Calculated properties

gaseous Se(NEtMe)2 (name: bis(ethylmethylamido)selenium) was studied in PBE0-D3(BJ)//ωB97X-D3(BJ) (remark: not checked against measurements; the ion is at best metastable), where its adiabatic ionization potential equals 6.94 eV. gaseous Ni(O2CH)2 (name: bis(formato)nickel) was studied in CCSD(T)//ωB97X-D3(BJ) (remark: not checked against measurements; a ground state's spin is unsure; spin-contaminated), where its adiabatic ionization potential equals 9.77 eV. Within r2SCAN-D4//ωB97X-D3(BJ), gaseous TiCl3(NMe2) (name: trichloro(dimethylamido)titanium) (remark: not checked against measurements; the ion is at best metastable) is found to have an adiabatic ionization potential of 8.49 eV.